{"formula": "dissociation of adsorbed O3 into adsorbed O2 and O on O-precovered Ru(0001) (9.8 O atoms per nm²)", "case": "1.02 nm² cell", "xc": "rev-vdW-DF2", "remark": "this method missed its lab check on clean surfaces' barriers; no saddle was found on the path", "highest energy on the proposed pathway, referenced to products adsorbed on separate slabs [eV]": 2.14, "highest energy on the proposed pathway, relative to the vapour-phase reactant [eV]": -2.65}